MgCdGe2N4 in Pc by r2SCAN+rVV10 -> energy of formation -0.47 eV/atom
Mo4GaAlB4 in P2/c, monoclinic by DFT (r2SCAN) -> energy of formation -0.44 eV/atom
Ca3PdSnO6 in C2/c, monoclinic by r2SCAN+rVV10 -> energy of formation -2.41 eV/atom
GdIn6GaSe20 in P1, triclinic by r2SCAN+rVV10 -> energy of formation -0.55 eV/atom
BaZn2AsN in Cmcm, orthorhombic by DFT (r2SCAN) -> energy of formation -0.53 eV/atom
Cd3(CO3)(SeO3)(OH)2 in Pnma by DFT (r2SCAN) -> energy of formation -1.27 eV/atom
SrSi3O7 in P21 by hybrid DFT (HSE06) -> energy of formation -2.98 eV/atom
CaCoP in Pnma, orthorhombic by DFT (r2SCAN) -> energy of formation -0.77 eV/atom
BiBS3 in R-3 by HSE06+D3 -> energy of formation -0.32 eV/atom
YCu3P2 in P-3m1, trigonal by DFT (r2SCAN) -> energy of formation -0.65 eV/atom
Ta2IrAl3 in P4/mmm, tetragonal by DFT (r2SCAN) -> energy of formation -0.53 eV/atom
Li4Sr4Sb3As in Pm by r2SCANh -> energy of formation -1.18 eV/atom
LiMg4RhF12 in I41md, tetragonal by DFT (r2SCAN) -> energy of formation -3.31 eV/atom
CsCo6Ge8 in P6/mmm, hexagonal by DFT (r2SCAN) -> energy of formation -0.04 eV/atom
Ho14Si3As13 in P-3m1, trigonal by DFT (r2SCAN) -> energy of formation -1.60 eV/atom
Mn3Po(SeO3)8 in P-1 by hybrid DFT (HSE06) -> energy of formation -0.95 eV/atom